Q: What does DD-PBE0 on HSE06 geometries give for the $\mathrm{F_{N}}$-$\mathrm{Mn_{Ga}}$ complex in GaN (charge +2, spin 2, about Cs symmetry, nucleus: Mn with 3 N at 1.90 to 1.92 Å and 1 F at 2.29 Å, part of the defect and with the most spin) (remark: not checked against measurements)?
A: The nuclear quadrupole coupling constant of ⁵⁵Mn is -81.6 MHz.

Task: estimate the rev-vdW-DF2 result for an antiparallel bilayer of H-WTe2 on ZrS2 midway between AbC AcA and AbC BaB stacking (stacking order: bottom → top, anions: uppercase, in-plane lattices: strained to match) (remark: not checked against measurements; rough, as the gap is nearly or fully closed).
Answer: change in electrostatic potential from the bottom vacuum to the top vacuum 586.1 mV

Q: What does r2SCAN ΔSCF on r2SCAN+rVV10 geometries give for a C atom (in C3H9Si; bonded to 3 H and Si; one of 3 alike) of reacted SiMe3Cl (split into C3H9Si (on O) and Cl (on In)) on bixbyite-phase In$_2$O$_3$(111) after hydroxylation, with 3.4 OH/nm² in bridging positions (θ = 0.56 nm⁻²) (remark: not checked against measurements; other products may be lower)?
A: The C 1s XPS chemical shift vs. C bonded to 3 H and one Si in gas-phase TMCS is -2.27 eV, the initial-state contribution to the C 1s core-level binding-energy shift relative to C bonded to 3 H and Si in gaseous SiMe3Cl is -1.27 eV and the relaxation contribution to the C 1s BE shift relative to C bonded to 3 H and Si in the free SiMe3Cl molecule is -1.00 eV.

Q: What does HISS give for near-interface N_O in an a-Al$_2$O$_3$/a-InGaZnO$_4$ stack (distance from interface 1 into the amorphous InGaZnO$_4$: 0.2 Å) (remark: one site in one model; one charge is only metastable; the glass itself may hold the carrier; includes a wider rearrangement of the stack; an unsure charge correction; its depth differs with its charge; the same calculation in HSE06 missed its lab check)?
A: The thermodynamic charge-state transition energy (+6/+5) measured from the valence band top of amorphous InGaZnO$_4$ is -0.53 eV.

Task: estimate the PW6B95-D3(BJ)//ωB97X-D3(BJ) result for gas-phase ligand exchange between Co(CH$_2$CHCH$_2$)(CO)$_3$ and TiCl$_4$ to form CoCl(CO)$_3$ and Ti(CH$_2$CHCH$_2$)Cl$_3$ (remark: not checked against measurements).
Answer: enthalpy of the transition state at 298 K relative to the separated reactants for step 2 of 2 on the triplet pathway 29.4 kJ/mol

Task: estimate the r2SCAN+rVV10 result for a shorted capacitor of tetragonal (P42/nmc) ZrO2 (100) between O-ended RuO2(100) electrodes (8 cation planes thick, clamped to the polar phase's lattice, pseudocubic indices, fourfold axis in the plane along the polar phase's long axis, rutile RuO2 strained to fit the film, single domain, planes counted from an interface, mean of both sides) (remark: not checked against measurements; an electrode reconstructed; an interface reacted).
Answer: average Bader charge of the cations in cation plane 1 2.66 e, average Bader charge of the cations in cation plane 2 2.68 e, average Bader charge of the cations in cation plane 3 2.68 e and average Bader charge of the cations in cation plane 4 2.68 e

Q: What does rev-vdW-DF2 give for the band of the twist of CH2 bonded to two C (mixed with the bend of CH bonded to two C and Ir; the lower in wavenumber of 2 such; one mode per cell) at the reacting site after the step O-H* + Ir(MeCp)(chd) → O-Ir(chd)* + MeCpH (chd = 1,3-cyclohexadiene) on α-cristobalite SiO2(101) with 4.9 single silanols per nm² (1.6 nm² cell) (remark: not checked against measurements; the product may have lower forms)?
A: The IR intensity per cell from the dynamic dipole normal to the surface is 0.1 km/mol.

Task: estimate the r2SCAN molecular dynamics result for a lattice B atom given an initial recoil energy in cubic BN (F$\bar{4}$3m) (PKA bonded to 4 N, 184-atom supercell, 0 K, recoil along [1 1 0.17], 28° from the direction to a bonded neighbor, impact parameter 0.3 Å relative to the B atom 2.5 Å ahead) (remark: not checked against measurements).
Answer: E$_d$ (any lasting lattice damage) 49.1 eV and TDE for Frenkel pair production (PKA or any other atom) 49.1 eV

Q: What does RPBE//r2SCAN+rVV10 give for the reaction SiHCl(g) → SiHCl* (addition to dangling bonds; the Si atom bridges the two sites) at the two atoms of one dimer (bare Si and bare Si) on otherwise H-covered 3C-SiC(001)-2×1 (in-plane supercell area 1.52 nm²) (remark: not checked against measurements; other bonds change too; the product isn't quite the equation's)?
A: The overall reaction energy, from the separated reactants to the product is -2.62 eV.

Q: What does r2SCAN+rVV10 give for one CH4 molecule in a-As$_2$Se$_3$ (lowest-energy site in one cell, centered 2.72 Å from the nearest atom of the pristine glass, shortest contact H–Se 3.02 Å) (remark: not checked against measurements; a learned potential made the glass)?
A: The solution energy E$_{sol}$ (gas-phase reference, negative = bound) is -0.26 eV and the ZPE correction to the solution energy is 0.03 eV.

Q: What does r2SCAN meta-GGA give for TiAl (P4/mmm) (L10 structure, in shear on (111) along [11-2], other stresses relaxed) (remark: run without spin, though a magnetic state lies lower at the highest stress; past the first instability in r2SCAN)?
A: The deformation energy (14% strain in shear) is 42.2 meV/atom, the deformation energy (17.5% strain in shear) is 61.3 meV/atom, the deformation energy (21% strain in shear) is 81.8 meV/atom, the deformation energy (22.8% strain in shear) is 92.2 meV/atom and the deformation energy (24.5% strain in shear) is 102.2 meV/atom.

Q: What does DD-PBE0 on HSE06 geometries give for the $\mathrm{Ga_{Al}}$-$\mathrm{Ge_{Al}}$ complex in AlN (charge 0, spin 1/2, about Cs symmetry, nucleus: Ga with 4 N at 1.93 to 1.98 Å, part of the defect, 3.21 Å from the atom with the most spin) (remark: this charge is never the stable one)?
A: The ⁶⁹Ga nuclear quadrupole coupling eQV_zz/h is 10.0 MHz and the spin-up minus spin-down electron count in the atom's Voronoi cell is 0.001 electrons.

Task: estimate the r2SCAN meta-GGA result for the point defect $\mathrm{Mg_{Nb}}$ in tetragonal Al$_3$Nb (I4/mmm) (element-rich limits at μ$_i$ = μ$_i$(pure element) or where a vacancy formation energy reaches zero, other compounds neglected) (remark: not checked against measurements).
Answer: solution energy of Mg under Nb-rich conditions, relative to bulk Mg 2.88 eV and solution energy of Mg under Al-rich conditions, relative to bulk Mg 0.95 eV

Q: What does PBEsol ΔSCF on r2SCAN+rVV10 geometries give for an O atom (in C2H6GaO; bonded to C and Ga, and to Ga of the surface; accepting an H bond from O) of the adsorbed product of the step O-GaMe2* + N2O → O-GaMe(OMe)* + N2 (earlier: GaMe3 binds at O-H and loses Me as CH4) on hydroxyl-terminated beta-Ga$_2$O$_3$ (010) surface carrying 5.8 OH/nm² at terminal sites and 5.8 OH/nm² at bridging sites (θ = 0.73 nm⁻²) (remark: not checked against measurements; the product may have lower forms)?
A: The O 1s binding energy shift relative to O bonded to N in gas-phase N$_2$O is -4.66 eV.

Task: estimate the r2SCAN-D4/SMD//B3LYP-D4 result for the aqueous cleavage of the Al-O bond of AlF2(H2O)-OAl(OH)2(H2O) (a cluster model of Al2O3) by HCl (3 further explicit waters, etchant at 1 mol/L, its parts already together, a path on which the metal first binds the new group) (remark: this method missed its lab check; includes the metal's uptake of water; the metal may hold too few waters; forms with a further bridge, which can be much lower, were left out).
Answer: free energy of the pre-reaction complex with respect to the isolated reactants at 25 °C -55.0 kJ/mol, first transition-state free energy referenced to the reactants at infinite separation (aluminum–chlorine bond formation, 25 °C) -25.2 kJ/mol, Gibbs free energy of the intermediate (bond intact, new non-water ligand on the metal) relative to the separated reactants at 25 °C -39.2 kJ/mol and G$_{rel}$ of the product complex (25 °C, reference: infinitely separated reactants) -26.7 kJ/mol

Task: estimate the rev-vdW-DF2 result for F in place of one Ru atom 2.3 Å below the Ru(10-11) surface (remark: this method missed its lab check on pure metals).
Answer: formation energy of substitutional F on the Ru site relative to HF(g) − 1/2 H$_2$(g) and Ru(s) 4.44 eV and seg. energy (ref. like site at depth 4.4 Å, negative favors this site) -0.01 eV

Q: What does ωB97M-V/SMD//B3LYP-D4 with no outer waters give for the aqueous conversion of [MoO2(C6H4O2)(C6H5O2)(H2O)]⁻ (distorted octahedral, singlet, ligand bound by 3 phenolic O, protonated at phenolic O) to [MoO2(C6H4O2)(C6H5O2)]⁻ (trigonal bipyramidal, singlet, ligand bound by 3 phenolic O, protonated at phenolic O) (balanced by liquid water; ligand, in any protonation state: catecholate) (remark: not checked against measurements)?
A: The standard Gibbs free energy change at 25 °C is -3.1 kJ/mol.

Q: What does HSE06 hybrid DFT give for an O vacancy with added H near the interface of Hf0.5Zr0.5O2/SiO2 on Si(001) (0.1 Å into the amorphous SiO2 from interface 2, the first interface of SiO2 with Hf0.5Zr0.5O2) (remark: one site in one model; not checked against measurements)?
A: The E$_b$(H) at constant q = +1 (vs. free H atom, E$_b$ > 0 means bound) is 3.60 eV, the binding energy relative to an isolated H atom with the Fermi level at the Si valence band maximum (positive = bound) is 2.62 eV, the E$_b$ vs. free H atom (E$_F$ at Si midgap, positive if bound) is 3.18 eV and the E$_{bind}$ (isolated H atom reference, E$_F$ = E$_{CBM}$(Si), > 0 if bound) is 3.49 eV.

Q: What does r2SCAN+rVV10 give for an F atom (bonded to Hf of the surface) of reacted SF4 (split into F3S (on Hf and O) and F (on Hf)) on clean ($\bar{1}$11) face of HfO$_2$ in the monoclinic phase (θ = 0.76 nm⁻²) (remark: other products may be lower)?
A: The adsorbate–substrate bond distance d(F–Hf) is 1.92 Å and the Δz above the uppermost heavy atom of the adsorbate-free surface is 0.6 Å.

Q: What does optB88-vdW on rev-vdW-DF2 geometries give for an ordered monolayer of the phosphonic acid C10H6F17O3P (R-PO(OH)2 → RPO3H* + H*, R = 1H,1H,2H,2H-perfluorodecyl, H* on a surface anion) on bare (1$\bar{1}$02) surface of α-Al$_2$O$_3$ (2.05 molecules/nm², 1 per cell) (remark: not checked against measurements)?
A: The monolayer formation energy per molecule from the uncoated substrate and the vapor (negative values favorable) is -5.17 eV.

Task: estimate the LAK on r2SCAN geometries result for an O atom (neighbours Zn at 2.07 Å (which has 4 O), In at 2.10 Å (3 O), In at 2.13 Å (5 O), In at 2.27 Å (6 O); 4.04 Å from the defect) at an O vacancy holding one H (charge 0; as H on metal; the missing O was bonded to 3 In; nearest metals In at 2.1 Å, In at 2.2 Å, In at 2.8 Å, In at 2.9 Å and In at 3.5 Å) in a-InZnO (In:Zn = 2:1) (remark: a learned potential made the glass; the structure isn't a minimum in HSE06; this form is never the stable one in HSE06).
Answer: s-channel spin population in the atom's projector augmented-wave sphere 0.007 electrons and p-orbital spin population in the atom's PAW sphere 0.094 electrons

Q: What does r2SCAN meta-GGA give for one additional N atom incorporated in an amorphous Ru$_{72}$B$_{28}$ matrix (cell average, transition state limiting the easiest long-range path) (remark: a learned potential made the glass)?
A: The N–host nearest-neighbor distance is 1.78 Å and the coordination number of N is 5.3.

Task: estimate the r2SCAN meta-GGA result for Sb on Si's site next to Te on Si's site in diamond cubic Si (Fd-3m) (in its lowest form at each charge).
Answer: V$_{rel}$ (q = 0) 22.5 Å³, rate of change of formation energy with (001) in-plane biaxial tensile strain at charge 0 -172 meV/%, minimum ∂E$_{form}$/∂ε over orientations, uniaxial tension along [110] with lateral relaxation, charge state 0 -96 meV/% and maximum ∂E$_{form}$/∂ε over orientations, uniaxial tension along [110] with lateral relaxation, charge state 0 -65 meV/%

Q: What does r2SCAN meta-GGA give for the point defect $\mathrm{Pb_{Ga}}$ in rhombohedral GaInZnO$_4$ (R3m) (ordered host, defect in charge state +1)?
A: The Pb self-force constant along the softest principal axis is 24.8 eV/Å², the intermediate principal on-site spring constant k$_{mid}$ of lead is 24.8 eV/Å² and the on-site force constant of Pb along the stiffest direction is 29.4 eV/Å².

Task: estimate the r2SCAN-D4//ωB97X-D3(BJ) result for the gas-phase protolysis Sc(N(CH$_3$)$_2$)3 + N$_2$H$_4$ → Sc(N(CH$_3$)$_2$)2(NH$_2$NH) + HN(CH$_3$)$_2$ (remark: the same calculation in ωB97M-V missed its lab check on transition metals' reaction enthalpies).
Answer: heat of reaction ΔH at 298 K -50.6 kJ/mol

Task: estimate the r2SCAN meta-GGA result for Hf impurity at the Sigma 11 (113) symmetric tilt boundary about [1$\bar{1}$0] in fcc Ir (areal solute density 1/0.86 nm⁻²) (remark: not checked against measurements).
Answer: FS segregation energy with the solute staying at the site exposed by cleavage, substitutional site in bulk Ir as zero (negative = bound) -0.26 eV

Q: What does HSE06 ΔSCF give for a Si atom (bonded to 1 F at 1.59 Å, 1 O at 1.64 Å and 2 Si at 2.33 to 2.37 Å; bonded to the added F; 0.8 Å into the Si from the interface) at a regular Si-Si bond with added 2 F (charge 0; 1.1 Å into the amorphous SiO2 from the interface) in a stack of SiO$_2$/Si(001) interface (remark: atoms' shifts narrowly missed their lab check; one small model of the interface; atoms move off their sites; the frozen core made Si's shifts 12% too large in test molecules)?
A: The Si 2p chemical shift relative to the same atom in the absence of the defect is 0.99 eV.

Q: What does HSE06 hybrid DFT give for the point defect $\mathrm{v_{Hf}}$ in ZrHfO$_4$ (Pc) (net magnetization 0 μB (q = -2), 1 μB (q = -3), metastable geometry for q = -3) (remark: a lower electronic state was found; one charge is never the lowest (negative U); one vibration describes it poorly; such values missed their lab check)?
A: The Huang-Rhys parameter for charge state -2, from the relaxed geometry of charge state -3 is 33, the energy of the effective phonon mode at charge -2, 1D configuration coordinate for the -2/-3 transition is 88 meV and the energy of the effective phonon mode at charge -3, 1D configuration coordinate for the -2/-3 transition is 50 meV.

Task: estimate the PBEsol ΔSCF on r2SCAN+rVV10 geometries result for a C atom (bonded to 3 F and C; C-F 1.32 to 1.37 Å, C-C 1.54 Å) of intact adsorbed hexafluoroacetylacetone (enol) on bare MgO(100) (coverage 0.71 per nm²) (remark: not checked against measurements; at best metastable, as a reacted form is lower; a bond of the surface opens; less sure, as electrons probably drifted into a level that the hole pulls down).
Answer: C 1s BE shift relative to the C site in gaseous H(hfac) with bonds to 3 F and C and heavy-atom neighbors at 1.32, 1.34, 1.35 and 1.54 Å -1.92 eV

Q: What does r2SCAN meta-GGA give for a Zn atom (bonded to 5 O at 2.00 to 2.17 Å) in amorphous In-Ga-Zn-O (In:Ga:Zn = 5:1:6) (quenched structure 5, no defects) (remark: such values missed their lab check; a learned potential made the glass; the sign means little, as η is near 1)?
A: The ⁶⁷Zn quadrupolar coupling constant C_Q is 21.0 MHz and the quadrupole asymmetry parameter η is 0.94.

Task: estimate the HSE06 on r2SCAN geometries result for a Zn atom (bonded to 4 O at 1.94 to 2.03 Å) in a-GaZnO (Ga:Zn = 1:5) (quenched structure 4, no defects) (remark: such values missed their lab check; a learned potential made the glass).
Answer: ⁶⁷Zn quadrupolar coupling constant C_Q 18.5 MHz

Task: estimate the transition-state theory on PBEsol result for Sb/Rh(110) (single adatom) (remark: the same calculation in r2SCAN+rVV10 missed its lab check on barriers).
Answer: k$_{hop}$ per path along the easiest direction (T = 25 °C) 100 s⁻¹, k$_{hop}$ per path along the easiest direction (T = 100 °C) 11000 s⁻¹, k$_{hop}$ per path along the easiest direction (T = 250 °C) 2.5e+06 s⁻¹ and k$_{hop}$ per path along the easiest direction (T = 400 °C) 5e+07 s⁻¹